crystal  symmetry  case  functional  remark  result  measured
Rb2CsKAg4S4  C2/m, No. 12  -  SCAN+rVV10  -  calculated Eg^dir 0.733 eV  -
AuSn2In  I4/mmm  -  mBEEF  -  density of states within about 0.2 eV of the Fermi energy 0.380 states/eV per atom  -
In3GaTeSeS2  Pm, No. 6  -  DSH  -  calculated electronic band gap 1.87 eV  -
In4Al2AsBi5  P3m1  -  PET-MAD-S 1.6 (machine-learned potential)  -  frequency of the lowest Γ-point optical mode (negative values denote imaginary frequencies) 20.45 cm-1  -
Mo2RhPt  Pmmm  -  LDA  -  volume per atom 14.3 Å3/atom  -
Zn2BiSbO6  R-3, No. 148  -  r²SCAN  -  volume per atom 13.1 Å3/atom  -
Ba4N2HI  R-3m  on the lattice of Ba4N2HBr  r²SCAN  -  calculated electronic band gap 1.24 eV  -
27R-carborundum  R3m, No. 160  -1.5% uniaxial strain along [1-100]  MACE-MPA-0 (machine-learned potential)  -  frequency of the lowest Γ-point optical mode (negative values denote imaginary frequencies) 91.65 cm-1  -
rutile vanadium(IV) oxide  P4_2/mnm, No. 136  -  r²SCAN  without LO-TO splitting  highest-frequency Γ mode without LO–TO splitting 645 cm-1  VO2 (low-temperature phase, P21/c): highest zone-centre phonon = 710 cm⁻¹ (infrared-active, E perpendicular to a_m, infrared spectroscopy)
SrZnP  C2/m, No. 12  on the lattice of CaZnP  HSE06  without LO-TO splitting  highest-frequency Γ mode without LO–TO splitting 314 cm-1  -
Cs2SiH6  Fm-3m, No. 225  -  PBEsol  without LO-TO splitting  highest-frequency Γ mode without LO–TO splitting 1745 cm-1  -
CaGa2  P6_3/mmc, No. 194  -  BEEF-vdW  -  density of states within about 0.4 eV of the Fermi energy 0.177 states/eV per atom  -
Cu2CdHfSe2Te2  Fmm2  -  PBEsol  -  frequency of the lowest Γ-point optical mode (negative values denote imaginary frequencies) 34.75 cm-1  -
ordered PbSi0.5Ge1.5  Imm2, No. 44  on the lattice of Sn2SiGe3  SOGGA11  -  density of states within about 0.2 eV of the Fermi energy 0.245 states/eV per atom  -
K5H4F  Immm, No. 71  -  PBEsol  -  frequency of the lowest Γ-point optical mode (negative values denote imaginary frequencies) 74.60 cm-1; mean high-frequency relative permittivity 2.662; n_avg (long-wavelength limit, mean over directions) 1.631  -
HfMoGe4  C2/m  -  HSE06  -  calculated electronic band gap 0.00 eV  -
Cu4ZnGe2  P4/mmm, No. 123  -  HSE06  -  calculated electronic band gap 0.00 eV  -
CuAl  P2/m, No. 10  -  r2SCAN+SOC  -  density of states within about 0.2 eV of the Fermi energy 0.302 states/eV per atom  -
Ru2Rh  P6_3/mmc, No. 194  -  PBEsol  -  resistivity ρ at 300 K 8.1 uOhm cm  -
LaHgS2  Pmma  -  r²SCAN  -  mass per unit volume 6.600 g cm⁻³; nearest-neighbor distance averaged over all atoms 2.784 Å; cell parameter a 6.023 Å; b 5.718 Å; lattice parameter c 5.898 Å; mean Hg-site bond distance (CN = 2) 2.646 Å  -
Rb3AlGa2O6  C2/m, No. 12  -  PBEsol+D3(BJ)  -  calculated electronic band gap 3.28 eV  -
Y3Sc2InN6  P3m1  -  PET-OMat-S (machine-learned potential)  -  C44 95.77 GPa; polycrystalline Poisson's ratio ν (Hill average) 0.232; speed of sound (longitudinal, polycrystalline) 7.276 km/s; transverse acoustic velocity vT in polycrystalline form 4.299 km/s; θD from the mean sound velocity 597.6 K  -
Mn2PtNi9  P-3m1, No. 164  -  AM05  doubtful: it includes the strain energy of another functional's geometry  mixing energy relative to MnNi3 and PtNi3 in the Pm-3m structure 14.61 meV per atom  -
iridium monoboride (IrB)  P6_3/mmc, No. 194  -  MS2  -  density of states within about 0.2 eV of the Fermi energy 0.147 states/eV per atom  -